First-principles data

According to DFT (r2SCAN), WRuB2 in Imm2 has a heat of formation of -0.2 eV/atom.
At the DFT (r2SCAN) level, tetragonal Lu2NiSb4 in P-4m2, tetragonal shows a V/N of 24 A^3/atom.
At the RPBE against the same structure level, orthorhombic HfNiGe in Pnma, orthorhombic (compare: structure) shows a RPBE energy relative to the lower-energy structure reported for its trial of 1 meV atom⁻¹.
At the r²SCAN+rVV10 level, tetragonal Tl2CdCl4 in P4/mmm, tetragonal shows a V/N of 31 A^3/atom.
At the hybrid DFT (HSE06) level, triclinic B3O4NH2 in P1, triclinic shows a net spin moment of 0.0 Bohr magnetons per atom.
At the DFT (r2SCAN) level, orthorhombic La2MgAl2 in Cmmm, orthorhombic shows a maximum magnetic moment on an individual atom of 0.03 μ_B, a magnetisation μ0M of 0.02 T, an abs(P(EF)) of 15 % and an energy of the lowest non-ferromagnetic order relative to the ferromagnetic state of 0.3 meV per magnetic atom.
According to DFT (r2SCAN), hexagonal BaGaSn in P-6m2, hexagonal has a mass density of 5.66 g/cm³, an energy above the lowest-energy combination of other phases of -7 meV atom⁻¹, an atomisation energy per atom of 3.39 eV/atom and a DOS(EF) of 0.40 per eV per atom.
According to DFT (r2SCAN), rhombohedral Co2Mn3O8 in R3m, rhombohedral has a heat of formation of -1.7 eV/atom.
At the PBEsol+DMFT at 600 K, paramagnetic level, orthorhombic CuMn2F6 in Cmmm, orthorhombic (double counting: following, kelvin: 600) shows a DMFT-calculated electronic gap of the paramagnet of 5.2 eV, a maximum single-axis long-lived local moment of the paramagnetic phase from DMFT of 4.9 μ_B and a largest equal-time local moment along one axis in DMFT of 4.91 μ_B.
According to r²SCAN+U+rVV10, rhombohedral ferric bromide in R-3c, rhombohedral has a mass density of 4.82 g/cm³. Measurements on FeBr3 (hexagonal, R-3) find a density of 4.5 g/cm³.
According to hybrid DFT (HSE06), orthorhombic Cs4PdIBr in I212121, orthorhombic has a theoretical band gap of 1.6 eV.
According to hybrid DFT (HSE06), tetragonal AsTeO4F in P4/n, tetragonal has a theoretical band gap of 4.9 eV.